Computed values

Formula; Space group; Case; Method; Remark; Result
Si2N2O; Cmc2_1, no. 36; F dopant on an O site adjacent to a vacancy on the N sublattice, charge -1, spin 1/2, about C1 symmetry, nucleus: N with 3 Si at 1.69 to 1.82 Å, 1.82 Å from the atom with the most spin; r2SCAN on HSE06 geometries; in a test radical the isotropic part was over 25% off the all-electron value; "¹⁴N Fermi contact hyperfine constant 29.4 MHz; ¹⁴N anisotropic hyperfine constant b (A∥ = a + 2b) 2.12 MHz"
wurtzite GaN; -; Al dopant on a Ga site adjacent to a vacancy on the Ga sublattice, charge 0, spin 3/2, about Cs symmetry, nucleus: N with 3 Ga at 1.92 to 1.93 Å, with the most spin, mean of 2 alike; r2SCAN on HSE06 geometries; in a test radical the isotropic part was over 25% off the all-electron value; "¹⁴N Fermi contact hyperfine constant 18.4 MHz; ¹⁴N anisotropic hyperfine constant b (A∥ = a + 2b) 10.6 MHz"
w-AlN; -; Al interstitial, charge 0, spin 1/2, about Cs symmetry, nucleus: N with 4 Al at 1.85 to 1.90 Å, 3.65 Å from the atom with the most spin; HSE; -; "¹⁴N Fermi contact hyperfine constant 29.6 MHz; ¹⁴N anisotropic hyperfine constant b (A∥ = a + 2b) 2.66 MHz; CQ(¹⁴N) -0.40 MHz; EFG asymmetry (Vxx − Vyy)/Vzz 0.19; site spin magnetisation (Voronoi-cell integration) 0.066 electrons; Ns↑ − Ns↓ in the atom's PAW sphere 0.010 electrons"
β-Si3N4; -; N interstitial, charge 0, spin 1/2, about Cs symmetry, nucleus: N with 3 Si at 1.71 to 1.74 Å, 3.7 Å from the atom with the most spin, mean of 2 alike; PBEsol on HSE06 geometries; -; "¹⁴N Fermi contact hyperfine constant 5.25 MHz; ¹⁴N anisotropic hyperfine constant b (A∥ = a + 2b) 1.47 MHz; CQ(¹⁴N) -2.12 MHz; site spin magnetisation (Voronoi-cell integration) 0.027 electrons"